zircon-type ZrSiO4, cobalt interstitial; HSE; distance from the Co atom to its nearest neighbour, O (charge +3): 1.86 Å; distance from the Co atom to its nearest neighbour, O (charge +2): 1.95 Å; distance from the Co atom to its nearest neighbour, O (charge +1): 1.97 Å; distance from the Co atom to its nearest neighbour, O (charge 0): 1.91 Å; distance from the Co atom to its nearest neighbour, O (charge -1): 1.88 Å; distance from the Co atom to its nearest neighbour, O (charge -2): 1.99 Å